Simulation summary

Compound	Symmetry	System	Functional	Remark	Result
hexagonal Li₃As	P6₃/mmc	using the Li₃Sb cell parameters	PET-OMAD-S (machine-learned potential)	-	bulk modulus B 15 GPa
WSSe	-	2D form	PBE	doubtful	VBM depth below vacuum 5.03 eV